Calculated properties

r²SCAN run on MoPt5Cu4 (P4/mmm, #123) finished: formation energy = -0.21 eV per atom
GGA-PBEsol run on CdSiP2 (P-4m2, #115) finished: formation energy = -0.11 eV per atom [observed: CdSiP2 (I-42d): formation enthalpy = -108.8 kJ/mol]